According to r²SCAN+rVV10, P31c Si3N4(10-10) on P-62m CaP(10-10) has a work of separation of 2.77 J/m², a shortest distance across of 2.19 Å and an interface dipole of 1.83 eV. According to r²SCAN+rVV10 with HSE06 band edges, monolayer WTeSe stacked on monolayer MoS2 (remark: this method failed a lab check: barrier for holes) has a hole barrier from the lower sheet into the upper of -0.825 eV.